## wurtzite AlN (P63mc), Y on Al's site next to interstitial N, charge +1, spin 1, about C1 symmetry, nucleus: Al with 4 N at 1.81 to 1.86 Å, 1.81 Å from the atom with the most spin
PBEsol on HSE06 geometries results
remark: the isotropic part lacks core polarization
isotropic component of the aluminum-27 hyperfine interaction: 11.9 MHz
²⁷Al dipolar hyperfine coupling b (A$_{∥}$ = a$_{iso}$ + 2b): 3.84 MHz

## θ-Al2O3 (C2/m), Hf on Al's site next to interstitial H, charge -1, spin 1/2, on the Al site with 6 O at a mean 1.93 Å, about Cs symmetry, nucleus: Al with 4 O at 1.77 to 1.86 Å, 2.88 Å from the atom with the most spin
DD-PBE0 on HSE06 geometries results
remark: the isotropic part lacks core polarization
isotropic component of the aluminum-27 hyperfine interaction: 188 MHz
²⁷Al dipolar hyperfine coupling b (A$_{∥}$ = a$_{iso}$ + 2b): 16.4 MHz